{"formula": "diffusion of the pair of substitutional Al and a vacancy on Ni sites along the (011) twin boundary in MnP-type NiSi", "xc": "PBEsol", "remark": "not checked against measurements", "energy of the defect at the boundary minus that of the same defect in bulk NiSi [eV]": -0.74}